## HfO2, lattice Hf atom given an initial recoil energy, monoclinic baddeleyite structure, axes a < b < c, β = 99°, bonded to 7 O, 192-atom cell at 0 K, kicked about 3° off [-100], 46° from pointing at a bonded neighbour, on a line that passes 0.9 Å from the O atom 3.4 Å ahead, one trajectory after a recoil of 46.9 eV
HSE06 on r2SCAN geometries results
remark: not checked against measurements
excess potential energy ΔE_pot over the pristine lattice at the trajectory's highest-energy snapshot: 31.20 eV

## AlAs (space group #216), lattice As atom given an initial recoil energy, bonded to 4 Al, 144-atom cell at 0 K, kicked along [0.17 -1 0.01], 48° from pointing at a bonded neighbour, on a line that passes 1.6 Å from the Al atom 4.4 Å ahead, one trajectory after a recoil of 17.2 eV
r2SCAN meta-GGA results
remark: not checked against measurements
excess potential energy ΔE_pot over the pristine lattice at the trajectory's highest-energy snapshot: 13.27 eV

## InGaZnO4, lattice O atom given an initial recoil energy, layered, Ga/Zn-ordered structure, axes b < a < c, bonded to 1 Ga and 3 In, 182-atom cell at 0 K, kicked along [1 -0.25 -0.31], 65° from pointing at a bonded neighbour, on a line that passes 0.7 Å from the O atom 4.5 Å ahead, one trajectory after a recoil of 13.1 eV
r2SCAN molecular dynamics results
remark: may be off, as a trajectory didn't conserve energy well; may depend on the k-points and the cell's size
ΔE_pot at 2.68 fs (relative to the pristine crystal): 0.44 eV
ΔE_pot at 4.48 fs (relative to the pristine crystal): 1.01 eV
ΔE_pot at 6.29 fs (relative to the pristine crystal): 1.65 eV
ΔE_pot at 8.14 fs (relative to the pristine crystal): 2.34 eV
ΔE_pot at 13.02 fs (relative to the pristine crystal): 4.45 eV
ΔE_pot at 18.48 fs (relative to the pristine crystal): 6.66 eV

## MoS2, recoiling S atom, 2H polytype, bonded to 3 Mo, 150-atom cell at 0 K, at r2SCAN+rVV10's lattice, kicked about 3° off the line of one of its bonds, away from that neighbour, 98° from pointing at a bonded neighbour, 133° from the c axis, on a line that passes 0.2 Å from the S atom 4.8 Å ahead, one trajectory after a recoil of 9.09 eV
r2SCAN molecular dynamics results
ΔE_pot at 445.94 fs (relative to the pristine crystal): 7.19 eV